Computed values

| Compound | Space group | Case | Functional | Remark | Result |
|---|---|---|---|---|---|
| α-AlF3(11-20) | - | ligand transfer F* + SiHCl(CH3)2 → Cl* + SiHF(CH3)2, which hands Cl to a top Al atom (originally bonded to 5 F), 1.39 nm² cell | HSE06-D3(BJ)//r2SCAN+rVV10 | not checked against measurements | most strongly bound state energy found, relative to the isolated reactants -1.48 eV |
| the reaction AlBrCl2* → AlBrCl* + Cl* on Al-terminated D023-ZrAl3(110) | - | - | r2SCAN+rVV10//rev-vdW-DF2 | the same calculation in rev-vdW-DF2 missed its lab check | barrier height from the adsorbed reactant to the transition state 0.15 eV; saddle-point energy with respect to the gaseous reactant -2.21 eV |
| reaction Mo(CH2CHCH2)Cp(CO)2* → Mo(cyclo[CCHCHCHCH])(CH2CHCH2)(CO)2* + H* on Mo(110) precovered with 9.1 NH per nm² | - | 1.75 nm² surface supercell | RPBE//rev-vdW-DF2 | the layer has a lower arrangement that the search missed; the barrier may be too high, as the path starts above the reactants' lowest state; the layer rearranges into a higher form than its reference, and a lower one may exist; the reactant is unbound in this method, so this means little | barrier height from the adsorbed reactant to the transition state 2.86 eV |
| (010)-oriented α-phase MoO3 (initially adsorbate-free) with 2 F substituted per O removed, at 3.1 O removed per nm² | - | surface unit cell of 1.29 nm² | rev-vdW-DF2//r2SCAN+rVV10 | the slab may be too thin | ΔE_vac vs. the unmodified surface (referenced to the potential deep in the slab) -0.24 eV |
| the reaction SiHCl3* → SiHCl2* + Cl* on Si-terminated C54-TiSi2(111) precovered with 8.8 Si per nm² | - | 1.36 nm² cell | r2SCAN+rVV10//rev-vdW-DF2 | the same calculation in rev-vdW-DF2 missed its lab check on clean surfaces' barriers | barrier height from the adsorbed reactant to the transition state 0.90 eV; activation energy of the reverse reaction from the separately adsorbed products 1.47 eV; saddle-point energy with respect to the gaseous reactant 0.53 eV |
| IrCl3 adsorbed on an IrSi(011) slab (axes b < a < c), Si-terminated and precovered with 8.3 I per nm² | - | 1.57 nm² surface supercell | rev-vdW-DF2 | the layer rearranges into a higher form than its reference, and a lower one may exist; it may split as it lands | q_Bader(ads) -1.65 e; adsorbate-induced work function change 0.29 eV; highest unscaled harmonic adsorbate frequency ω_max 317 cm^-1 |
| InGaZnO4 | P2/m | Li on Zn's site next to Sn on In's site, with its cations ordered, on the In site with 6 O neighbours at a mean 2.19 Å, net spin 2 μB at charge +2 and 1 μB at charge +1 | HISS | the pair isn't bound at some charges; this method missed its lab check | (2+/+) CTL above the VBM 0.46 eV; (2+/+) CTL below the CBM 3.58 eV |
| an extra Mg atom in hydrogenated amorphous carbon (a-C:H) with 36% H | - | charge +1, mean over cells' lowest sites | r²SCAN | the glass is a bond-switching model; charge or spin leaves the guest in some cells | Bader partial charge of magnesium 1.68 e; total magnetisation 1 μB |
| reaction H2O* + O* → 2 OH* on Si-terminated Mo3Si(110) precovered with 11.8 O per nm² | - | 1.35 nm² surface supercell | harmonic transition-state theory on RPBE//rev-vdW-DF2 | the surface itself rearranges; the layer has a lower arrangement that the search missed; the layer rearranges into a higher form than its reference, and a lower one may exist | log10 of the reverse rate constant in s⁻¹ at 300 °C, per site at unit coverages 0.6 |
| α-GeSe | Pnma | Cd on Ge's site | DD-RSH-CAM | a charge may not be stable | 0–0 transition energy for hole capture starting from charge state -1 1.14 eV |
| NH2-, OH- and NH-terminated amorphous Si2N2O (1.7, 3.4 and 3.4 per nm², respectively) | - | O atom (in CH3O3S, which has no bond to the surface; bonded to S; accepting an H bond from N, accepting an H bond from O; one of 3 alike) of reacted MeSO3H (split into CH3O3S (with no bond to the surface) and H (on N)), at a coverage of 0.85/nm² | PBEsol ΔSCF on r2SCAN+rVV10 geometries | its lab check passed, but had no case like this; one small patch, and a learned potential made the glass; the surface is metastable, as it has a lower form; other products may be lower | O 1s binding energy (referenced to the vacuum level of the adsorbate-free surface, calibrated to one measured line) 536.25 eV; O 1s CLS relative to the substrate component -0.10 eV |
| interstitial H near the interface of Al2O3 on Ge(001) | - | 7.0 Å into the Ge from interface 2, the lower (001) face of Ge against Al2O3, bonded to 2 Ge at charge +1, bonded to 1 Ge at charge -1 | HSE06 | one site in one model | total spin magnetic moment (q = +1) 0.00 μB; nearest-neighbor distance of the H atom, to Ge, charge state +1 1.651 Å; partial charge of the hydrogen atom from intrinsic atomic orbitals, charge state +1 -0.10 e |